Calculated properties

* CoMnNi6 in Pmm2, #25, uniaxial ε_[001] = +1.5%, ε_⊥ = 0: DFT (PBEsol) ⟨d_NN⟩ 2.440 angstrom, shortest center-to-vertex distance in the Co coordination polyhedron 2.451 angstrom, longest Co bond length in the first coordination shell 2.492 angstrom